At the MACE-MPA-0 (machine-learned potential) level, a neutral missing boron atom (VB) in B2 O6 Pb1 Zr1 (R-3, No. 148) (supercell size: 30 atoms, reference: pure elements) shows a formation energy E_f of 8.91 eV.
At the DFT-PBEsol level, neutral sulfur on the bromine site (SBr) in Bi2 Br1 S4 Sc1 (C2/m, No. 12) (supercell size: 48 atoms, reference: pure elements) (remark: doubtful: it relaxed to a cell whose proportions differ from the given one's by over 8%) shows a formation energy E_f of 2.15 eV.
According to r2SCAN+D3(BJ)-ATM, a neutral nitrogen interstitial defect (N_i) in Ca1 S2 Sc1 (R-3m, No. 166) (supercell size: 28 atoms, reference: pure elements) has a formation energy E_f of 0.86 eV.
At the PET-MAD-S 1.6 (machine-learned potential) level, a neutral Al interstitial in Y4AlCl5 (P-1) (30-atom cell, from the pure elements) shows a formation energy E_f of 2.31 eV.
At the DFT-PBEsol level, a neutral missing oxygen atom (VO) (site 4 of 12) in Ba1 I4 O12 Pd1 (P1, No. 1) (supercell size: 36 atoms, reference: pure elements) shows a formation energy E_f of 1.84 eV.
At the optB88-vdW level, a neutral Sn-on-Hf antisite (site 1 of 2) in Hf2TaSnS8 (P3m1) (48-atom cell, from the pure elements) (remark: doubtful: it includes the strain energy of another functional's geometry) shows a formation energy E_f of 4.94 eV.
According to rMS-RPBEl, a neutral C interstitial in Sc14HfTi (Amm2) (32-atom cell, from the pure elements) (remark: doubtful: it includes the strain energy of another functional's geometry) has a formation energy E_f of -1.18 eV.
At the DFT-r2SCAN level, a neutral missing zinc atom (VZn) in Pd2 Y1 Zn4 (P4_2/mnm, No. 136) (supercell size: 28 atoms, reference: pure elements) shows a formation energy E_f of 1.27 eV.
According to DFT-PBEsol, a neutral missing tungsten atom (VW) (next to 3 Mo, 4 Ta and 7 W) in Mo1 Ta2 W4 (R-3m, No. 166) (supercell size: 28 atoms, reference: pure elements) has a formation energy E_f of 4.01 eV.
At the DFT-PBEsol level, a neutral missing bromine atom (Va_Br) (site 2 of 3) in Br6 Na3 V1 (C2, No. 5) (supercell size: 30 atoms, reference: pure elements) shows a formation energy E_f of 1.92 eV.
According to DFT-HSE06, neutral indium on the rhodium site (InRh) in In1 Pd1 Rh1 Y1 (F-43m, No. 216) (supercell size: 32 atoms, reference: pure elements) (remark: doubtful: it includes the strain energy of another functional's geometry) has a formation energy E_f of 1.24 eV.
According to DFT-HSE06, a neutral missing arsenic atom (VAs) (site 2 of 2) in ordered In0.5Ga0.5As (Pmc2_1, No. 26) (supercell size: 32 atoms, reference: pure elements) (remark: doubtful: it includes the strain energy of another functional's geometry) has a formation energy E_f of 3.02 eV.